Computed values

Task: estimate the GLLB-SC result for wurtzite Si<sub>0.5</sub>Ge<sub>0.5</sub> (-0.8% (0001) biaxial strain).
Answer: harmonic average of the effective mass of holes over crystal directions 0.197 m_0

Q: What does AM05 give for B2PN (space group Cm)?
A: The harmonic average of the effective mass of holes over crystal directions is 0.467 m_0.

Task: estimate the DFT-PBEsol result for defect chalcopyrite ZnGa<sub>2</sub>S<sub>4</sub> (space group I-4, #82).
Answer: harmonic average of the effective mass of holes over crystal directions 0.435 m_0, G<sub>H</sub> 30.57 GPa, aggregate Young's modulus Y (VRH) 75.72 GPa, elastic stiffness constant C<sub>11</sub> 70.93 GPa and elastic stiffness constant C<sub>12</sub> 33.73 GPa

Task: estimate the DFT (LDA) result for fluorite CdF<sub>2</sub> (space group Fm-3m, #225) (2.5 GPa).
Answer: harmonic average of the effective mass of holes over crystal directions 2.833 m_0

Task: estimate the DFT-r2SCAN result for InAl2PAs2 (space group I-4m2) (+0.75% biaxial strain in the (001) plane).
Answer: harmonic average of the effective mass of holes over crystal directions 0.249 m_0

Q: What does rSCAN give for KTaO3 (space group Pm-3m) (remark: doubtful)?
A: The harmonic average of the effective mass of holes over crystal directions is 1.503 m_0.

Q: What does GLLB-SC give for zinc-blende BP (space group F-43m, #216) (6 GPa)?
A: The harmonic average of the effective mass of holes over crystal directions is 0.285 m_0.

Task: estimate the DFT-PBEsol result for B1 SrO.
Answer: harmonic average of the effective mass of holes over crystal directions 0.801 m_0

Task: estimate the revPBE+D3(BJ) result for ordered In<sub>0.5</sub>Al<sub>0.5</sub>N (space group R3m, #160) (+1.5% (0001) biaxial strain).
Answer: harmonic average of the effective mass of holes over crystal directions 0.366 m_0

Task: estimate the DFT-PBE result for ScInAlN<sub>3</sub> (space group P3m1, #156).
Answer: harmonic average of the effective mass of holes over crystal directions 0.704 m_0

Q: What does DFT-PBE give for zinc-blende InP (space group F-43m) (+2.4% uniaxial strain along [111], other dimensions held) (remark: doubtful: the gap is so narrow that the bands may be inverted)?
A: The harmonic average of the effective mass of holes over crystal directions is 0.068 m_0.
As measured, unstrained InP (F-43m) has a hole mass of 0.42 m_e (density-of-states).

Task: estimate the DFT-PBEsol result for ordered Mg<sub>0.5</sub>Zn<sub>0.5</sub>O (space group R3m, #160) (remark: doubtful).
Answer: harmonic average of the effective mass of holes over crystal directions 0.700 m_0